Computed values

DFT (r2SCAN) gives the Si–Hf complex (Si_Ge–Hf_Ge) in α-quartz germania (space group P3_121) (charge 0, C1 symmetry, local vibrational mode: the 6th highest of 9, in a phonon gap) a share of the mode's kinetic energy (on the defect's Si) of 0.33, a share of the mode's kinetic energy (on an O 1.63 Å from the defect's Si) of 0.24, a share of the mode's kinetic energy (on an O 1.64 Å from the defect's Si) of 0.20, a share of the mode's kinetic energy (on a nearby Ge, the higher in share of 2 such) of 0.07, a share of the mode's kinetic energy (on a nearby Ge, the lower in share of 2 such) of 0.07 and a share of the mode's kinetic energy (on an O 1.61 Å from the defect's Si) of 0.02.

ωB97M-V/C-PCM//B3LYP-D4 predicts that the aqueous oxidation of the Si-Si bond of SiH3-SiH3 (a cluster model of silicon) by H2SO5 (3 further explicit waters, etchant at 1 mol/L, its parts already together, one-step oxidation) (remark: this method missed its lab check; another saddle is lower in this method) has a log10 of the Eyring rate per bond in s⁻¹ (25 °C, 1 mol/L of preassociated etchant) of -13.9.